Task: estimate the HSE06 result for Fe3Si2O8 [P21/c].
Answer: E_f -2.23 eV atom⁻¹

Q: What does r²SCAN give for the Fe-Co compound FeCo3 [Pm-3m]?
A: The E_f is -0.01 eV atom⁻¹.

Q: What does LAK give for lithium magnesium silicide (Li2Mg3Si2) [R3m]?
A: The E_f is -0.18 eV atom⁻¹.

Task: estimate the r²SCAN result for cubic double perovskite barium iron molybdate.
Answer: E_f -2.58 eV atom⁻¹

Task: estimate the r²SCAN result for LaCrSe3 [Pnma].
Answer: E_f -1.60 eV atom⁻¹

Q: What does GGA-PBEsol give for V3CAs [Cmcm]?
A: The E_f is -0.60 eV atom⁻¹.

Q: What does r²SCAN give for iron cobalt silicide (Fe3Co3Si2) [R3m]?
A: The E_f is -0.38 eV atom⁻¹.

Task: estimate the r²SCAN result for chromium vanadium sulfide (CrVS3) [P21/m].
Answer: E_f -1.13 eV atom⁻¹

Task: estimate the r²SCAN result for Ta2NbRe [Fm-3m].
Answer: E_f -0.28 eV atom⁻¹

Q: What does r2SCAN+rVV10 give for Na4P4O12·4H2O [P-1]?
A: The E_f is -1.92 eV atom⁻¹.
Experimentally, NaH2PO4 (P21/c) has a formation enthalpy of -1536.8 kJ/mol, or -1.991 eV/atom (298 K).

Task: estimate the r²SCAN result for Heusler Co2ZnGe.
Answer: E_f -0.03 eV atom⁻¹

Q: What does r²SCAN give for hafnium titanium carbide (HfTi5C5) [C2/m]?
A: The E_f is -0.92 eV atom⁻¹.